Simulation summary

| Compound | Case | Method | Remark | Built-in potential difference at zero D field (electron SBH, top minus bottom) [V] |
|---|---|---|---|---|
| a shorted capacitor of polar (Pca21) Hf0.5Zr0.5O2 (001) between W(110) electrodes | 8 cation planes thick, ordered alloy, bcc W strained to fit the film, abrupt single-domain model, polarization counted from cubic fluorite, with Y in place of all the outermost cations and 1/2 O removed for each outermost cation at its top interface | LDA on r2SCAN+rVV10 geometries | not checked against measurements; such voltages were far off in lab checks, mostly with the wrong sign | 0.12 |
| polar Pca2_1 Hf₀.₅Zr₀.₅O₂(001) slab between the (110) faces of two molybdenum electrodes shorted together | 8 cation planes thick, ordered alloy, bcc Mo strained to fit the film, abrupt single-domain model, polarization counted from cubic fluorite, with Ta in place of all the outermost cations and 1/2 O added for each outermost cation at its top interface | PBEsol on r2SCAN+rVV10 geometries | not checked against measurements; such voltages were far off in lab checks, mostly with the wrong sign | 0.09 |
| polar Pca2_1 Hf₀.₅Zr₀.₅O₂(111) slab between the (0001) faces of two ruthenium electrodes shorted together | 6 cation planes thick, ordered alloy, hcp Ru strained to fit the film, abrupt single-domain model, polarization counted from cubic fluorite, with 1/2 O added for each outermost cation at its top interface | r2SCAN+rVV10 | not checked against measurements; such voltages were far off in lab checks, mostly with the wrong sign | 0.38 |
| parallel-plate capacitor of wurtzite-type Al₀.₆₇Sc₀.₃₃N(0001) with both Al(111) plates grounded | 8 cation planes thick, ordered alloy with zigzag chains of the rarer cation, fcc Al strained to fit the film, abrupt single-domain model, with 1/3 N removed and 1/3 O added for each outermost cation at its top interface | TASK on r2SCAN+rVV10 geometries | not checked against measurements; an electrode reconstructed; such voltages were far off in lab checks, mostly with the wrong sign | -0.42 |